Calculated properties

Ti–N bond cleavage in Ti(OH)3-NH2 (a cluster model of an oxidized titanium nitride surface) by HF in aqueous solution (extra explicit waters: 3, etchant: 1 M, path: new group binds to the metal first) was studied in ωB97M-V/C-PCM//B3LYP-D4 (remark: this method missed its lab check; includes the metal's uptake of water; the metal may hold too few waters), where its free energy of the pre-reaction complex with respect to the isolated reactants at 25 °C equals -19.6 kJ mol⁻¹, its first transition-state free energy referenced to the reactants at infinite separation (titanium–fluorine bond formation, 25 °C) equals 3.0 kJ mol⁻¹, its Gibbs free energy of the intermediate (bond intact, new non-water ligand on the metal) relative to the separated reactants at 25 °C equals -54.0 kJ mol⁻¹, its ΔG‡(TS2) with respect to the separated reactants for Ti–N bond scission at 25 °C equals -24.8 kJ mol⁻¹ and its Gibbs free energy change from the separated reactants to the product complex at 25 °C equals -50.8 kJ mol⁻¹.

Within DFT-PBEsol, Al diffusion in Cu (bulk) (remark: the same calculation in r2SCAN missed its lab check) is found to have an Em of the Al–vacancy complex on Cu sites of 0.78 eV.

Within BEEF-vdW on rev-vdW-DF2 geometries, an ordered monolayer of the alcohol C18H38O (R-OH → RO* + H*, R = octadecyl, H* on a surface anion) on bare monoclinic HfO2(001) (2.53 molecules per nm², 2 per cell) (remark: not checked against measurements) is found to have a ΔE_rxn per molecule (vs uncoated surface + gas, negative if favourable) of -2.73 eV.

L12 PtCu3 was studied in RPBE, where its cell parameter a equals 3.7635 Å. Experimentally, it has a = 3.682 Å (ordered Cu3Au type).